Simulation summary

formula & space group & system & theory & result \\
\hline
GeSi5 & P3m1 & +2.25% biaxial strain in the (0001) plane, other dimensions held & DFT (PBEsol) & mean nearest-neighbor separation 2.383 Å; smallest first-neighbour distance of germanium 2.420 Å; maximum first-shell Ge–neighbour separation r$_{max}$ 2.421 Å \\
cubic sodium thioantimonate & - & shear strain of +4.5% between the [001] and [110] directions & DFT (PBEsol) & mean nearest-neighbor separation 2.551 Å; smallest first-neighbour distance of sodium 2.868 Å \\
AlAg$_{2}$Li & #123 & +1.5% biaxial strain in (001), no Poisson relaxation & DFT (PBE) & mean nearest-neighbor separation 2.778 Å; smallest first-neighbour distance of lithium 2.776 Å; maximum first-shell Li–neighbour separation r$_{max}$ 2.776 Å \\
ZnIn2S4 & - & sheet, +1.2% biaxial strain in its plane & DFT (PBE) & mean nearest-neighbor separation 2.450 Å; out-of-plane distance between the outermost atoms 9.537 Å; smallest first-neighbour distance of zinc 2.301 Å; maximum first-shell Zn–neighbour separation r$_{max}$ 2.301 Å \\
MgCdZn4O6 & P3m1 & +1.5% uniaxial strain along [1-100], other dimensions held & DFT (PBEsol) & mean nearest-neighbor separation 1.994 Å; smallest first-neighbour distance of oxygen 1.959 Å; maximum first-shell O–neighbour separation r$_{max}$ 2.227 Å \\
Cd$_{3}$MgSe$_{4}$ & #38 & in the unit cell of MgCd$_{3}$S$_{4}$ & DFT (PBE) & mean nearest-neighbor separation 2.520 Å; average of the 4 shortest interatomic distances from the Se site 2.544 Å \\
SiGe & #119 & in the unit cell of SiSn & DFT (PBEsol) & mean nearest-neighbor separation 2.755 Å; average of the 6 shortest interatomic distances from the Ge site 2.834 Å \\
Ni2GeSi & P21/m & +2% uniaxial strain along [010], other dimensions held & DFT (PBE) & mean nearest-neighbor separation 2.327 Å; smallest first-neighbour distance of silicon 2.294 Å; maximum first-shell Si–neighbour separation r$_{max}$ 2.433 Å \\
SnNb2Te6 & - & sheet & DFT (PBEsol) & mean nearest-neighbor separation 2.819 Å; out-of-plane distance between the outermost atoms 4.308 Å; lattice constant a 3.455 Å; lattice parameter b 22.31 Å; d$_{avg}$ (Te site to first-shell neighbours) 3.067 Å \\
BiSbS$_{3}$ & - & isolated sheet & DFT (PBEsol) & mean nearest-neighbor separation 2.701 Å; out-of-plane distance between the outermost atoms 6.558 Å; lattice constant a 3.921 Å; lattice parameter b 6.810 Å; d$_{avg}$ (S site to first-shell neighbours) 2.798 Å \\
In3GaN4 & P3m1 & on the lattice of In3ScN4 & r2SCAN meta-GGA & mean nearest-neighbor separation 2.107 Å; average of the 4 shortest interatomic distances from the Ga site 2.075 Å \\
X1-LSO & - & -2.25% biaxial strain in (001), no Poisson relaxation & DFT (PBE) & mean nearest-neighbor separation 1.825 Å; smallest first-neighbour distance of silicon 1.612 Å; maximum first-shell Si–neighbour separation r$_{max}$ 1.666 Å \\
Sn$_{2}$Se$_{3}$Te & - & isolated sheet & PBE+D3(BJ) & mean nearest-neighbor separation 2.771 Å; out-of-plane distance between the outermost atoms 9.570 Å; lattice constant a 3.873 Å; average of the 6 shortest interatomic distances from the Sn site 2.787 Å \\
aluminum phosphate & #82 & -2.25% biaxial strain in (001), no Poisson relaxation & r2SCAN meta-GGA & mean nearest-neighbor separation 1.562 Å; smallest first-neighbour distance of phosphorus 1.527 Å; maximum first-shell P–neighbour separation r$_{max}$ 1.527 Å \\
NbScSr$_{4}$O$_{8}$ & #12 & +1% strain along the [010] axis, no transverse cell relaxation & DFT (PBE) & mean nearest-neighbor separation 2.152 Å; smallest first-neighbour distance of strontium 2.403 Å; maximum first-shell Sr–neighbour separation r$_{max}$ 3.022 Å \\
AlGaY$_{2}$O$_{6}$ & #146 & in the unit cell of Sc$_{2}$GaAlO$_{6}$ & DFT (PBEsol) & mean nearest-neighbor separation 1.921 Å; average of the 6 shortest interatomic distances from the Y site 2.201 Å \\
TiZrSr$_{2}$O$_{6}$ & #25 & in the unit cell of Ba$_{2}$ZrTiO$_{6}$ & DFT (PBE) & mean nearest-neighbor separation 2.099 Å; average of the 12 shortest interatomic distances from the Sr site 2.955 Å \\
lanthanum tritelluride & #63 & +2% strain along the [010] axis, no transverse cell relaxation & PBE+D3(BJ) & mean nearest-neighbor separation 3.165 Å; smallest first-neighbour distance of tellurium 3.094 Å; maximum first-shell Te–neighbour separation r$_{max}$ 3.409 Å \\
Mn$_{2}$LiNaO$_{4}$ & #10 & in the unit cell of NaLiCo$_{2}$O$_{4}$ & DFT (PBE) & mean nearest-neighbor separation 1.990 Å; average of the 6 shortest interatomic distances from the Mn site 1.998 Å \\
AlIn$_{3}$Ga$_{2}$N$_{6}$ & #38 & in the unit cell of Sc$_{2}$In$_{3}$AlN$_{6}$ & r2SCAN meta-GGA & mean nearest-neighbor separation 2.132 Å; average of the 6 shortest interatomic distances from the Ga site 2.248 Å \\
bcc vanadium & - & +1.5% biaxial strain in (110), no Poisson relaxation & DFT (PBEsol) & mean nearest-neighbor separation 2.575 Å; smallest first-neighbour distance of vanadium 2.575 Å; maximum first-shell V–neighbour separation r$_{max}$ 2.601 Å \\
LiHg3Ga3Bi & P4mm & on the lattice of LiTl3Ga3Bi & DFT (PBEsol) & mean nearest-neighbor separation 2.952 Å; average of the 13 shortest interatomic distances from the Hg site 3.347 Å \\
Zr$_{4}$LiN$_{4}$Cl$_{4}$ & #166 & +1.5% biaxial strain in (0001), no Poisson relaxation & PBE+D3(BJ) & mean nearest-neighbor separation 2.310 Å; smallest first-neighbour distance of zirconium 2.050 Å; maximum first-shell Zr–neighbour separation r$_{max}$ 2.205 Å \\
WTa$_{5}$N$_{3}$ & #8 & -3% biaxial strain in (100), no Poisson relaxation & r2SCAN meta-GGA & mean nearest-neighbor separation 2.084 Å; smallest first-neighbour distance of nitrogen 2.059 Å; maximum first-shell N–neighbour separation r$_{max}$ 2.133 Å \\